GGA-PBEsol gives YNb3O6 (Cm) a formation energy per atom of -2.84 eV/atom. r²SCAN gives interstitial H in Ca4LaPd3 (I4/mcm) (remark: in a cell of 16 atoms) a binding energy for single-H insertion of 0.88 eV and a relaxation volume of one H interstitial of -3.4 Å^3. GGA-PBEsol predicts that Th3ZrTiN5 (Cm) has an incompressibility of 183 GPa. r²SCAN predicts that RbLa3Hf4Sb2Te2O24 (P-3) has a V/N of 15.2 A^3/atom. r2SCAN+rVV10 predicts that Tl7RuP8O16F16 (C2/m) has a mass density of 5.10 g/cm³ and an atomisation energy per atom of 4.51 eV/atom. r2SCANh predicts that Bi8Ga14TiRuO36 (P2) has a calculated electronic band gap Eg with SOC included of 1.72 eV, a mass density of 7.16 g/cm³ and an energy relative to competing phases of 11 meV per atom. r2SCAN+rVV10 predicts that Cu(i) in stannum indium sulfide (In4SnS8) (R3m) has a relaxation volume of one Cu interstitial of 7.9 Å^3 and a change in total magnetic moment of the cell on adding one Cu atom of 0.00 μ_B. r2SCAN+rVV10 gives a Co4CuGa9Ge2(001) slab (P2) (spin polarisation off) a WF of 4.55 eV.